First-principles data

We ran DFT (r2SCAN) on Nb₆GaGe [Pm3̄] and found that its Nb 4d PDOS at EF (states/eV/Nb atom) is 1.63, its Ga 4s PDOS at EF (states/eV/Ga atom) is 0.041, its Ga 4p PDOS at EF (states/eV/Ga atom) is 0.53, its Ge 4s PDOS at EF (states/eV/Ge atom) is 0.051 and its Ge 4p PDOS at EF (states/eV/Ge atom) is 0.37. We ran DFT (r2SCAN) on Pd4Au3In4 [Immm] and found that its electronic density of states at the Fermi level N(EF) is 0.28 per eV per atom. When La4TeSeS2 [P2/m] is calculated with r²SCAN+rVV10, the R(450 nm) is 16 %, the R(550 nm) is 17 %, the R(633 nm) is 46 % and the R(650 nm) is 52 %. When La₆RuRhPt₂ [R3] is calculated with DFT (r2SCAN), the average interband contribution to Im(ε) in the 800–2500 nm range is 34. We ran DFT (r2SCAN) on Hf₅Al [Cmmm] and found that its small-sphere absorption in water over the 400–700 nm range is 16 μm²/μm³ and its small-sphere absorption in water over the 700–1350 nm range is 4.1 μm²/μm³. When Zr9W4Ni [P63/mmc] is calculated with DFT (r2SCAN), the CIELAB lightness L* is 80, the colour parameter a* is 1, the CIE 1976 b* coordinate is 2 and the CIELAB chroma C* is 2. When Mg₅SeS₄ [I4/mmm] is calculated with DFT (r2SCAN), the first-neighbor distance r(Mg–S) is 2.56 Å and the first-neighbor distance r(Mg–Se) is 2.63 Å. We ran r²SCAN+SOC on K2CaSnSe4 [I-42m] and found that its valence-band spin-orbit splitting ΔSO is 0.20 eV, its spin-splitting energy ΔE (VB) is 11 meV, its valence-band spin-splitting coefficient α is 0.17 eV Å and its spin-splitting energy ΔE (CB) is 0.00 meV. We ran DFT (r2SCAN) on LaPd₂SbP [P4/nmm] and found that its shear modulus is 36.8 GPa, its Young modulus is 99.6 GPa, its Poisson's ratio ν is 0.35, its mass per unit volume is 8.16 g/cm³, its bulk modulus B is 113 GPa and its universal anisotropic index is 0.06. When C2H8NO5P [P21/c] is calculated with r²SCAN+rVV10, the C 2p PDOS per atom integrated over occupied states is 2.5, the centroid of the occupied C 2p PDOS (E_VBM = 0) is -4.46 eV, the H 1s PDOS per atom integrated over occupied states is 0.5, the centroid of the occupied H 1s PDOS (E_VBM = 0) is -6.19 eV, the P 3p PDOS per atom integrated over occupied states is 1.3 and the centroid of the occupied P 3p PDOS (E_VBM = 0) is -4.84 eV. We ran DFT (r2SCAN) on TiCrMn [Imma] and found that its logarithmic volume derivative of the magnetic moment is 3.93 and its bulk modulus B is 138 GPa. When the 155Gd Mössbauer spectrum of KGdSiSe₄ [P2₁] is calculated with r²SCAN+rVV10, the Gd IS (vs. SmPd₃ source) is 0.57 mm/s, the gadolinium nuclear quadrupole coupling e²Qq is -3.13 mm/s, the Vzz at the Gd nucleus is -7.10 ×10²¹ V/m² and the electric field gradient asymmetry η at the gadolinium nucleus is 0.73.